Calculated properties

* CoCuPdY4 (space group P2/m, #10): HSEsol+SOC volume 22 Å³ per atom
* Ba4Zn3Al (space group Pmm2): PBEsol volume 33 Å³ per atom